HISS predicts that chromium incorporated on the hafnium sublattice in monoclinic hafnium oxide (M$_{tot}$ = 2 μ_B at q = +2, M$_{tot}$ = 1 μ_B at q = +1) (remark: the same atoms are lower as another defect; such values missed their lab check) has a Franck–Condon relaxation energy in charge state +2 after a vertical transition from charge state +1 of 1.31 eV, a Huang–Rhys factor on the q = +2 potential energy surface, starting from the q = +1 structure of 44, an effective phonon energy at charge +2, +2/+1 configuration coordinate of 25 meV, a Franck–Condon relaxation energy in charge state +1 after a vertical transition from charge state +2 of 1.14 eV, a Huang–Rhys factor on the q = +1 potential energy surface, starting from the q = +2 structure of 36 and an effective phonon energy at charge +1, +2/+1 configuration coordinate of 26 meV.
HISS gives selenium incorporated on the oxygen sublattice in α-quartz silica in P3$_2$21, #154 (total magnetic moment 2 μB for q = +2 and 1 μB for q = +1, metastable configuration at q = +2) (remark: such values missed their lab check) a Franck–Condon relaxation energy in charge state +2 after a vertical transition from charge state +1 of 2.59 eV and a Franck–Condon relaxation energy in charge state +1 after a vertical transition from charge state +2 of 1.74 eV.